Computed values

At the rev-vdW-DF2//r²SCAN+rVV10 level, the etch step *TiCl2 + *Cl → TiCl3(g) (the Ti is an adatom, and takes Cl from the terrace) on Ti(0001) + 5.1 Cl nm⁻² (terrace) (1.19 nm² cell) (remark: not checked against measurements; a higher saddle may lie on the way; its electronic state is in doubt; r2SCAN+rVV10's magnetism here may be an artefact; the product is barely a minimum) shows a reverse reaction barrier with the products still adsorbed of 0.01 eV.

According to rev-vdW-DF2//r²SCAN+rVV10, atomic F adsorbed on hydroxylated α-Al2O3(0001), with 5.1 terminal OH and 5.1 bridging OH per nm² (coverage 0.73 per nm²) (remark: not checked against measurements; the gap nearly closes, so it's sensitive to the cell and method; a bond of the surface opens) has an adsorption energy, negative when adsorption is favourable of -3.12 eV and an adsorption energy E_ads, with ½ E(F₂) as the adsorbate reference of -1.94 eV.

At the DFT (LDA) level, antiparallel bilayer PtSe₂ sliding from AbC AcB to AbC BaC stacking (at +4% biaxial strain, sites lettered from the bottom, anions in capitals) (remark: not checked against measurements) shows a FK-model line energy of a shear stacking boundary of 1.084 eV/nm, a tensile DW energy (FK model) of 1.673 eV/nm and a tensile domain-wall width w from the Frenkel-Kontorova (FK) model of 4.07 nm.

At the HSE06 (relaxed in HSE06) level, an O vacancy in amorphous In-Ga oxide (In:Ga = 1:2) (180-atom sample no. 6) (remark: a learned potential made the glass; not checked against measurements; the RPA puts such levels lower in energy) shows a +2/0 transition level depth below the conduction band edge, from the global-minimum site of each charge state of -0.01 eV.

At the scalar-relativistic r²SCAN level, the He + Sr system (two neutral atoms in free space) (lowest electronic state found, spin-unrestricted) shows a number of spin-up minus spin-down electrons with the atoms 0.07 Å apart of 4, a number of spin-up minus spin-down electrons with the atoms 0.1 Å apart of 4, a number of spin-up minus spin-down electrons with the atoms 0.125 Å apart of 2, a number of spin-up minus spin-down electrons with the atoms 0.15 Å apart of 2, a number of spin-up minus spin-down electrons with the atoms 0.2 Å apart of 2 and a number of spin-up minus spin-down electrons with the atoms 0.25 Å apart of 2.

According to RPBE//rev-vdW-DF2, the reaction AlH(acac)* → Al(acac)* + H* on Al/Sc-terminated Al3Sc(111) (acac: acetylacetonate) (remark: this method puts whole depositions too far uphill) has a reaction energy with each species adsorbed separately of -0.03 eV.

At the r²SCAN+rVV10 level, the Pd(110)/wz-AlN(0001)/Pd(110) heterostructure under short-circuit conditions (8 cation planes thick, fcc Pd strained to fit the film, abrupt single-domain model, at the interface that the polarization points toward) (remark: not checked against measurements) shows an interface distance d from the film's terminal cations to the electrode's first atomic layer of 1.99 Å, an out-of-plane buckling of the electrode's atomic layer adjacent to the film of 0.11 Å, a net Bader charge on the half of the electrode adjacent to the interface of -6.14 e/nm², an average atoms-in-molecules (AIM) charge q(N) of the film's outermost nitrogen of -2.34 e and a z(outermost N) − z(outermost cations) in the film (z pointing outward) of -0.59 Å.

According to r²SCAN+rVV10, Lu-substituted wurtzite AlN (16.7% cation-site substitution) ((0001) film at 0% biaxial strain, one quasi-random Al40Lu8N48 cell, uniform polarization reversal through the layered hexagonal structure) (remark: not checked against measurements) has a ferroelectric switching barrier of 381.4 meV per formula unit, an energy of the switched state referenced to the as-built state, dopants staying on the same sites of 3.0 meV per formula unit and a spontaneous polarisation along c, taken as half the switched charge of 121.9 μC/cm2.

According to transition-state theory on rev-vdW-DF2//r²SCAN+rVV10, the reaction hexyne → C6H9* + H* (by C-H scission; hexyne = 3-hexyne) on clean (001) surface of C54-TiSi₂ (1.57 nm² cell, gas at 10 Pa) (remark: this method missed its lab check on sticking probabilities; the slab has a lower form) has a log10(k_rev/s⁻¹) at 250 °C of 10.1 and a lg of the reactive collision probability at the surface at 250 °C of 0.0.

At the PBE0-D3(BJ)//ωB97X-D3(BJ) level, the gas-phase ion-pair formation e⁻ + FeCp(CO) → Fe(CO)⁺ + Cp⁻ + e⁻ (remark: not checked against measurements) shows a thermochemical threshold Eth(0 K) of 8.91 eV.

At the HSE06 (relaxed in HSE06) level, interstitial O in amorphous In-Ga-Zn oxide (In:Ga:Zn = 3:1:1) (at a site where it rests at charge 0 as a peroxide ion, with O bonded to Zn at 2.00 Å, In at 2.19 Å, In at 2.21 Å, and O bonded to In at 2.33 Å, In at 2.42 Å, Zn at 2.50 Å, In at 2.55 Å, Fermi level at the conduction band minimum, against ½O2) (remark: a learned potential made the glass; not checked against measurements, and a related check on crystals missed; one site in one model) shows a formation energy at charge 0 of 1.02 eV, a formation energy at charge -1 of 0.42 eV and a formation energy at charge -2 of -0.48 eV.

According to r²SCAN+rVV10, antipolar orthorhombic (Pbca) Hf0.5Zr0.5O2 with La on 6.25% of the cation sites and compensating vacancies on 1.56% of the O sites (clamped to the polar phase's (111) plane at -1% biaxial strain, in its own lowest orientation, one quasi-random Hf15Zr15La2O63 cell) (remark: not checked against measurements) has a minimum pseudocubic lattice parameter of 5.023 Å, a middle pseudocubic lattice parameter of 5.085 Å and a longest pseudocubic lattice constant of 5.253 Å.

At the transition-state theory on HSE06-D3(BJ)//r²SCAN+rVV10 level, MoCl5 adsorbed on a full inhibitor layer of (dimethylamino)trimethylsilane (bound by SiMe3(NMe2) + H* → SiC3H9* + C2H7N; 3.4 per nm²), less one molecule per cell, on amorphous TiO2 with 4.1 OH per nm² (1.46 nm² cell) (remark: not checked against measurements; one patch of a glass that a learned potential made; with estimated vibrations) shows an Ea(molecular desorption, 400 °C) in the Arrhenius rate law of 0.97 eV, a log10 k_des (k_des in s⁻¹) for desorption of the intact molecule at 250 °C of 9.2, a log10 k_des (k_des in s⁻¹) for desorption of the intact molecule at 400 °C of 11.3 and a log10 k_des (k_des in s⁻¹) for desorption of the intact molecule at 550 °C of 12.6.

According to r²SCAN on HSE06 geometries, a Hfᵢ center in elemental silicon (charge +2, spin 1, about C3v symmetry, nucleus: Si with 4 Si at 2.35 to 2.36 Å, 5.96 Å from the atom with the most spin, mean of 3 alike) (remark: the ground state is unsure; the isotropic part lacks core polarization) has an isotropic part of the ²⁹Si hyperfine tensor of -7.19 MHz and an anisotropic part b of the silicon-29 hyperfine interaction (where A∥ = a + 2b) of -0.34 MHz.

According to a collision-limit estimate on ωB97M(2)//PBE0-D3(BJ), the gas-phase reaction CrO2(NEt2)2 → CrO2(NEt2) + NEt2 (remark: not checked against measurements; far from the other functionals) has a log10 of the upper-bound first-order rate constant (s⁻¹) in the high-pressure limit at 200 °C of -10.9, a log10 of the upper-bound first-order rate constant (s⁻¹) in the high-pressure limit at 300 °C of -5.4 and a log10 of the upper-bound first-order rate constant (s⁻¹) in the high-pressure limit at 400 °C of -1.5.

At the ωB97X-D3(BJ) level, the gas-phase abstraction Mo(N(CH3)2)4 + OH → Mo(CH3NCH2)(N(CH3)2)3 + H2O shows an internuclear separation of the reacting C–H bond in the first reactant of 1.10 Å, a C–H Mayer bond order in the first reactant (reacting bond) of 0.95, a Hirshfeld stockholder charge of the first reactant's molybdenum atom of 0.64 e and a Hirshfeld charge q(C) at the first reactant's reaction site of -0.08 e.

At the rev-vdW-DF2 level, the reaction HfI* → Hf* + I* on Si-terminated HfSi(210) (axes b < c < a) shows a d(Hf–I) at the transition state for the bond being cleaved of 4.19 Å, a magnitude of the imaginary vibrational wavenumber at the saddle point, slab kept rigid of 24 cm⁻¹, a Bader charge on the adsorbate in the transition state (net) of -0.02 e and a ZPVE correction to the forward barrier height of -0.01 eV.

At the ωB97M-V//r²SCAN+rVV10 level, SiH₄ adsorbed on a-Si₂N₂O (1.7 NH₂ nm⁻², 3.4 OH nm⁻², 3.4 NH nm⁻²) (coverage 0.85 per nm², intact) (remark: not checked against measurements; one small patch, and a learned potential made the glass; the surface is metastable, as it has a lower form) shows an adsorption energy, negative when adsorption is favourable of -0.34 eV.

At the DFT (LDA) level, perovskite-structured PbTiO₃ ((001) film at -3% biaxial strain, space group P4mm) (remark: not checked against measurements; functionals give different forms of the perovskite cell) shows a strain energy E_strain relative to the zero-stress cell of 14.2 meV per formula unit and a ⟨σ∥⟩ (tension positive) of -2.4 GPa.

According to r²SCAN+rVV10, the reaction Ru(EtCp)2 → C14H17Ru* + H* (by C-H scission; Ru(EtCp)2 = bis(ethylcyclopentadienyl)ruthenium) at a full inhibitor layer of butanal (bound by butanal → C4H7O* + ½ H2; 4.0 per nm²) on clean W(110) (1.48 nm² cell) (remark: not checked against measurements) has an ETS relative to the separated reactants of 1.51 eV, an energy barrier with respect to the adsorbed state of 2.19 eV, a ΔE‡ shift of the TS level by the inhibitor (inhibited − uninhibited, best site on each) of 5.54 eV and a final-state energy with products adsorbed, relative to reactants at infinite separation of 0.68 eV.

According to DFT-r2SCAN, a Nᵢ center in monoclinic zirconium(IV) oxide (space group P2₁/c, No. 14) (charge +3, C1 symmetry, local vibrational mode: the 3rd highest of 3) (remark: its lab check passed, but had no case like this) has a harmonic vibrational frequency of 883 cm⁻¹ and a harmonic vibrational frequency with the defect's ¹⁴N replaced by ¹⁵N of 879 cm⁻¹.

At the HSE06 on r²SCAN geometries level, a Ga atom (neighbours O at 1.93, 1.94, 1.98, 2.03 and 2.12 Å; nearest metal Ga at 2.99 Å; 4.5 Å from the defect) at an O vacancy (charge +1; the missing O was bonded to 3 Ga; nearest metals Ga at 1.7 Å, Ga at 1.9 Å, Ga at 2.1 Å, Ga at 3.0 Å and Ga at 3.5 Å) in am-Ga₂O₃ (remark: not checked against measurements; a learned potential made the glass; this method's Ga and In couplings were 30 to 70% too small in two measured radicals; the isotropic part lacks core polarization; this form is never the stable one in HSE06) shows a ⁶⁹Ga Fermi-contact hyperfine constant of 81.0 MHz, a principal value of A(⁶⁹Ga) with the smallest magnitude of 77.0 MHz, a ⁶⁹Ga hyperfine tensor eigenvalue of second-largest magnitude of 77.0 MHz and a principal ⁶⁹Ga hyperfine coupling constant of largest magnitude of 89.0 MHz.

At the DD-r²SCAN level, a Moᵢ center in m-hafnium(IV) oxide (net spin 0 μB at charge +6 and 1 μB at charge +5) (remark: an unsure charge correction) shows a mass-weighted structural difference ΔQ = (Σ mi ΔR_i²)^½ between charge states +6 and +5 of 2.18 amu^½ Å and a largest atom displacement on changing charge state, +6/+5 of 0.10 Å.

At the ωB97M-V//ωB97X-D3(BJ) level, the dissociation of CaI₂⁻ into CaI⁻ and I in the gas phase (remark: not checked against measurements) shows a ΔE_diss(0 K) of 3.44 eV.

At the ωB97M-V/SMD//B3LYP-D4 with no outer waters level, the neutral complex [Fe(C₄H₃O₆)(H₂O)₃] in water (octahedral, sextet, ligand bound by 1 alcohol O and 2 carboxyl O, protonated at alcohol O; ligand, in any protonation state: L-tartrate) shows an IAO charge on Fe of 1.88 e, an intrinsic atomic orbital charge on the L-tartrate ligand of -2.21 e, an IAO charge per coordinated H2O (avg.) of 0.11 e, an IAO charge on the most positive H of 0.445 e and an integrated spin density on Fe of 4.29.

At the HSE06+D3(BJ) level, a •O=Hf2 center near the interface of a-HfO₂ with single-layer WSe₂ (1.5 Å into the amorphous HfO2 from interface 1) (remark: one site in one model) shows a net magnetic moment (spin only) in charge state -1 of 0.00 Bohr magnetons, a closest-neighbor bond length of the O atom, to Hf, charge state -1 of 1.929 Å and an IAO charge of the O atom, charge state -1 of -0.73 e.

According to harmonic transition-state theory on optB88-vdW//rev-vdW-DF2, the elementary step Rh(CH₂CHCH₂)₃* → Rh(CH₂CHCH₂)₂* + CH₂CHCH₂* on Si-terminated RhSi(011) in the MnP structure (b < a < c setting) (remark: the same calculation in rev-vdW-DF2 missed its lab check on barriers; no saddle, and the path may rise further) has a log10 of the forward rate constant in s⁻¹ at 200 °C of 10.1, a log10 of the forward rate constant in s⁻¹ at 300 °C of 10.6, a log10 of the forward rate constant in s⁻¹ at 400 °C of 10.9, a log₁₀(k_−1/s⁻¹), reverse step, per site with θ = 1 for each reacting adsorbate, T = 300 °C of -7.8 and a reactive sticking coefficient at 300 °C (log10) of 0.0.

At the PBEsol ΔSCF on HSE06 geometries level, an added Si atom (bonded to 4 Si at 2.15 to 2.16 Å; 6.4 Å into the 4H-SiC from the interface at the Si face (0001) of 4H-SiC) at Si on C's site (charge 0; 6.4 Å into the 4H-SiC from the interface at the Si face (0001) of 4H-SiC) in a stack of SiO₂/4H-SiC stack with (0001) and (000-1) interfaces (remark: atoms' shifts narrowly missed their lab check; one small model of the interface; the frozen core made Si's shifts 12% too large in test molecules) shows a Si 2p CLS vs. the mean BE inside defect-free 4H-SiC of -2.83 eV, a Si 2p binding energy shift due to initial-state effects, relative to the line averaged over the 4H-SiC interior before the defect is introduced of -2.50 eV and a Si 2p binding energy shift due to final-state effects, relative to the average inside the 4H-SiC with the defect absent of -0.33 eV.

At the DFT-r2SCAN level, an O atom (bonded to 2 In and 2 Ga; to 1 In and 2 Ga without the defect; 3.04 Å from the defect) at an O vacancy holding two H (charge +2; as one H on metal and a hydroxyl; the missing O was bonded to 2 Ga and 2 Zn; nearest metals Ga at 1.8 Å, Ga at 1.9 Å, Zn at 2.6 Å, Zn at 3.4 Å and Zn at 3.6 Å) in amorphous InGaZnO4 of low density (5.24 g/cm³) (remark: such values missed their lab check; a learned potential made the glass; includes a lasting rearrangement of the glass) shows a ¹⁷O NMR quadrupolar coupling parameter C_Q of -3.24 MHz and an EFG asymmetry parameter η of 0.62.

At the B2GP-PLYP-D3(BJ)//ωB97X-D3(BJ) level, gaseous Mo(CO)2⁺ (sextet, cation of: dicarbonylmolybdenum) (remark: the doublet is spin-contaminated, so the true gap may differ much) shows a relative electronic energy of the doublet (sextet = 0) of 0.57 eV.

At the PBE0-D3(BJ)/SMD//B3LYP-D4 level, Si-Ge hydrolysis aided by F⁻ (aqueous, SiGe modeled as the cluster SiH₂(GeH₃)-GeH₃) (3 further explicit waters, etchant at 1 mol/L, an alternative to the lowest path found, associative path) (remark: this method missed its lab check; rough, as a constrained structure stands in for a saddle; ωB97M-V's barriers for Ge and SiGe are far above those from measured etch rates) shows a ΔG‡ at 25 °C (maximum rise in G from the reactants or any prior minimum) of 98.0 kJ/mol.

At the ωB97M(2)//PBE0-D3(BJ) level, the gas-phase reaction GeCl2(PMe3) → GeCl2 + PMe3 (remark: not checked against measurements) shows a bond dissociation enthalpy at 298 K of 104.7 kJ/mol.